Computed values

With DFT (PBEsol), we obtain for NbIr8 (I4/mmm) a DOS within ~0.2 eV of EF of 0.882 states/eV per atom. Calculations on PbTi₃O₇ (P2₁/m) (-1% uniaxial strain along [100]) with r2SCAN meta-GGA yield a strain energy of 0.804 meV atom⁻¹ and a uniaxial stress (tension positive) of -1.901 GPa. With r2SCAN meta-GGA, we obtain for α-germanium telluride (+4.5% shear strain between [1-100] and [11-20]) a strain energy of 6.501 meV atom⁻¹ and a shear stress of 1.656 GPa. Calculations on YRu2Zn3 (P6/mmm) with HSE12s+SOC yield a DOS within ~0.2 eV of EF of 0.588 states/eV per atom. Calculations on PbBeZn₂Te₄ (P3m1) with PET-OMat-S+D3(BJ) (machine-learned potential) (remark: without LO-TO splitting) yield a top zone-centre optical mode of 447 cm⁻¹. With HSE06 hybrid DFT, we obtain for lead dioxide (I4₁/amd) (+3% biaxial strain in the (100) plane, other dimensions held) (remark: doubtful) a computed Eg (direct) of 1.045 eV. With HSE06+D3(BJ), we obtain for C₆H₈Al₂O₄ (P-1) (+2% uniaxial strain along [001]) (remark: doubtful) a direction-averaged hole mass mh (harmonic mean) of 1.163 m_e. Calculations on Ga4SeS3 (C2/m) (C2/m order with 50% unlike pairs) with rev-vdW-DF2 yield a mean atomic volume of 23 Å^3/atom.